DFT results

[r2SCAN ΔSCF] 2H-tungsten(IV) sulfide in P63/mmc, No. 194, Cl_S-Mo_W associate, 2H polytype, at the measured lattice, charge +1, atom: Cl with 1 Mo at 2.46 Å, 2 W at 2.46 Å and 7 S at 3.16 to 3.18 Å, part of the defect (remark: such values missed their lab check, which had only other elements): Cl 2p core-level shift with respect to Cl_S in the +1 charge state = -0.11 eV, initial-state Cl 2p binding-energy shift with respect to the Cl_S defect with charge +1 = -0.10 eV, core-hole screening contribution to the Cl 2p binding-energy shift with respect to substitutional Cl_S with charge +1 = -0.01 eV
[HSE06 ΔSCF on r2SCAN geometries] monoclinic zirconium(IV) oxide, C_O-Cl_O associate, charge +3, on the O site with 3 Zr at 2.05 to 2.16 Å, atom: Cl with 6 Zr at 2.45 to 3.30 Å and 8 O at 2.74 to 3.09 Å, part of the defect (remark: such values missed their lab check, which had only other elements): Cl 2p core-level shift with respect to Cl_O in the +1 charge state = 0.41 eV